Simulation summary

[r2SCAN + Landauer transport] the asymmetric 50° grain boundary (1 2 -5)/(-1 1 -4) in Os2Al3-type Ru2Al3 (remark: this method missed its lab check on pure metals' clean boundaries; a form of nearly equal energy has another resistance; may not be converged): resistance–area product (RA) = 2.97 fΩ m², average reflection probability R for electrons incident from the (1 2 -5) grain = 58.8 %, average reflection probability R for electrons incident from the (-1 1 -4) grain = 57.9 %, conductance per area from the Landauer formula = 0.1966 ×10¹⁵ S/m²
[r2SCAN+rVV10] single Cu adatom on a single pseudomorphic layer of Rh on Ir(111) (remark: the program warned about an electronic state; the added element's arrangement is assumed): shortest distance to an Rh atom at the most stable adsorption site = 2.48 Å, adatom height at the lowest-energy site, relative to the outermost atom of the clean surface = 1.90 Å, Bader charge in the ground-state adsorption site = 0.17 e, adatom spin moment magnitude (Hirshfeld) at the preferred adsorption site = 0.00 μB, energy cost of moving from the fcc to the hcp hollow = 0.028 eV
[HSE06 on r2SCAN geometries] underdense amorphous InGaZnO4 of density 5.53 g/cm³, Ga atom (bonded to 4 O at 1.83 to 1.85 Å), pristine, quenched model 3 (remark: such values missed their lab check; a learned potential made the glass): C_Q(⁷¹Ga) = -7.6 MHz
[rev-vdW-DF2//r2SCAN+rVV10] clean strained Si(001)-(2×1), ε∥ = +3.0%, reaction Al (adatom) + Si (top layer) → Al (top layer) + Si (adatom) (an adatom's exchange into the top layer), slab model with a 2.51 nm² lateral cell (remark: not checked against measurements; a bare dimer is flat rather than buckled in some state; its electronic state is in doubt; on this stretched face a flat dimer may be lower): ΔE_rxn = 0.49 eV
[r2SCAN+rVV10] rutile TiO2 supercell (8 formula units) with 1 Er substituting for Ti and 1 F for O, space group Cm, lowest-energy configuration sampled, fully relaxed at zero pressure, a ≤ b in the parent rutile frame (remark: not checked against measurements): cell length a = 4.668 Å, b-axis length = 4.668 Å, lattice parameter c = 3.021 Å, cell volume per formula unit = 32.89 Å³, maximum angular distortion of the unit cell from 90° = 2.4 °
[ωB97M-V/SMD//B3LYP-D4] the aqueous cleavage of the Si-Si bond of Si(SiH3)(CH3)(OH)-SiH3 (a cluster model of silicon with carbon) by OH⁻, 3 further explicit waters, etchant at 1 mol/L, associative path (remark: this method missed its lab check): G_rel of the reactant complex (RC) at 25 °C, with the infinitely separated reactants set to zero = -8.5 kJ/mol, activation free energy ΔG‡ from the isolated reactants to TS1 at 25 °C (H transfer with formation of the Si-O bond) = 42.5 kJ/mol, free energy of intermediate 1 (adduct) at 25 °C with respect to the separated reactants = 29.9 kJ/mol, free energy of the second transition state (Si–Si bond breaking) with respect to the isolated reactants at 25 °C = 44.3 kJ/mol, ΔG of the second intermediate vs. separated reactants (bond broken, new group bound to the center, 25 °C) = -11.7 kJ/mol, TS3 free energy referenced to the free reactants (H transfer, 25 °C) = -3.9 kJ/mol
[PBEsol + dilute-defect thermodynamics with r2SCAN vibrations] HfSi (Pnma, #62), native Hf interstitial (Hf_i), two Hf atoms sharing one Hf site (split interstitial), lowest in energy of those found (remark: not checked against measurements): log₁₀ of the thermal-equilibrium defect concentration per lattice site at 400 °C at exact stoichiometry = -63.6, log10 of the equilibrium defect concentration per lattice site at 400 °C with 0.2 at.% excess Hf = -48.9, log10 of the equilibrium defect concentration per lattice site at 400 °C with 0.2 at.% excess Si = -72.5
[HSE06-D3(BJ)//r2SCAN+rVV10] amorphous Si3N4 surface with NH2 and NH densities of 4.3 and 4.3 nm⁻², respectively, bearing Mo(cht)(CO)2* formed from Mo(cht)(CO)3 by CO elimination, reaction Mo(cht)(CO)2* + H2 → Mo(cht)(CO)(H2)* + CO, 1.16 nm² of surface per supercell (remark: not checked against measurements; its edge-sharing tetrahedra may be unusually reactive; one patch of a glass that a learned potential made; the slab has a lower form): ETS − EIS, with the adsorbed state as initial state (IS) = 2.02 eV, transition-state energy relative to the separated reactants = 1.93 eV, final-state energy with products adsorbed, relative to reactants at infinite separation = 1.14 eV, reaction energy between isolated reactants and isolated products = 1.33 eV, by-product desorption energy = 0.19 eV
[detailed balance with unit sticking on r2SCAN+rVV10//rev-vdW-DF2] N2 adsorbed on Si-terminated NbSi2(10-12) (remark: the same calculation in rev-vdW-DF2 missed its lab check on binding energies): common logarithm of the desorption rate coefficient k_des in s⁻¹ at 200 °C = 11.1, common logarithm of the desorption rate coefficient k_des in s⁻¹ at 300 °C = 11.8, common logarithm of the desorption rate coefficient k_des in s⁻¹ at 400 °C = 12.3
[transition-state theory on HSE06-D3(BJ)//r2SCAN+rVV10] OH-terminated α-cristobalite SiO2(101), 4.9 single SiOH/nm², reaction O-MoCl4* + H2O + H2O → O-MoCl3(OH)* + HCl + H2O (co-reactant's ligand exchange; following O-H* + MoCl5 → O-MoCl4* + HCl; the grafted Mo is bonded to one O of the surface), slab model with a 1.63 nm² lateral cell (remark: r2SCAN+rVV10 missed its lab check on barriers; the products lie above the transition state; the saddle may be that of another motion): base-10 logarithm of the rate constant (s⁻¹) at 100 °C, with an intermediate as the initial state = 2.4, base-10 logarithm of the rate constant (s⁻¹) at 200 °C, with an intermediate as the initial state = 4.9, base-10 logarithm of the rate constant (s⁻¹) at 300 °C, with an intermediate as the initial state = 6.6, base-10 logarithm of the rate constant (s⁻¹) at 400 °C, with an intermediate as the initial state = 7.8
[optB88-vdW//r2SCAN+rVV10] Mo (110), bare, reaction Mo(C6H6)2 → C12H11Mo* + H* (by C-H scission) at a full inhibitor layer of bis(dimethylamino)dimethylsilane (bound by SiMe2(NMe2)2 → SiC6H17N2* + ½ H2; 2.0 per nm²), 1.54 nm² of surface per supercell (remark: not checked against measurements; a structure isn't fully relaxed; the inhibitors move aside, over an unknown barrier): final-state energy with products adsorbed, relative to reactants at infinite separation = 0.50 eV
[HSE06 on r2SCAN geometries] amorphous In-Zn mixed oxide with a molar In-to-Zn ratio of 1:1, O atom (bonded to 1 In and 3 Zn at 1.88 to 2.25 Å), pristine, quenched model 4 (remark: such values missed their lab check; a learned potential made the glass): NQCC C_Q for ¹⁷O = -2.20 MHz
[ωB97X-D3(BJ)] gaseous MnMe(CO)2, name: dicarbonyl(methyl)manganese: zero-point energy = 1.314 eV
[LAK on r2SCAN geometries] amorphous In-Zn oxide (In:Zn = 1:5), O atom (bonded to 1 In and 3 Zn; 2.94 Å from the defect) (the lower in coupling of 2 such) at an O vacancy (charge 0; the missing O was bonded to 1 In and 4 Zn; nearest metals Zn at 1.7 Å, Zn at 1.7 Å, In at 2.3 Å, Zn at 2.3 Å and Zn at 2.4 Å) (remark: such values missed their lab check; a learned potential made the glass; it may ionize in a larger cell): NQCC C_Q for ¹⁷O = -2.53 MHz
[r2SCAN+rVV10] Sc-doped wurtzite AlN with Sc on 4.17% of cation sites, zero stress, single Al46Sc2N48 SQS, homogeneous polarization switching via the nonpolar h-BN-like phase (remark: not checked against measurements): polarization switching barrier = 205.0 meV per formula unit, energy of the polarization-reversed state with respect to the starting state, for a fixed dopant arrangement = 0.0 meV per formula unit
[TASK on r2SCAN geometries] InGaZnO4 (space group R3m) doped with 1.4×10²¹ cm⁻³ Hf on 11.1% of the Zn sites, periodically doped crystal, Ga and Zn segregated by layer, neutral dopants, cell held at the pristine r2SCAN size and shape, no spin-orbit interaction (remark: not checked against measurements): n/ND = 2